Calculated properties

1. freestanding HfO₂ membrane with (100) faces and 6 cation layers, derived from the polar oIII polymorph (Pca2_1), polar axis c, with 1 × (O replaced by 2 Cl) on each face per 25 Å² cell: PBEsol on r2SCAN+rVV10 geometries (remark: not checked against measurements) E_surf (mean of both faces, relative to the crystal and free HCl and H2O at 0 K) 1.07 J/m², E_form referenced to monoclinic P21/c bulk and free molecular HCl and H₂O at 0 K 342.3 meV per cation, polymorph energy of the bulk from which the slab was cut, measured from the monoclinic (P21/c) bulk 60.0 meV per cation, reaction energy ΔEr of the pristine film with HCl, releasing H₂O, per O replaced by 2 Cl (negative if favourable) -0.881 eV, magnitude of the vacuum-level step across the film 0.00 eV
2. substrate-free ZrO₂ film 8 cation layers thick, cut parallel to the (112) plane of the tetragonal P42/nmc crystal, indexed on a 3.6 × 3.6 × 5.2 Å cell, at -3% biaxial strain, bare: r2SCAN on r2SCAN+rVV10 geometries (remark: not checked against measurements; it may have no barrier to the lower form; only metastable) E_surf (mean of both faces, relative to the equally strained crystal) 1.61 J/m², total energy minus that of the strain-free bulk P21/c structure 587.3 meV per cation, magnitude of the vacuum-level step across the film 0.00 eV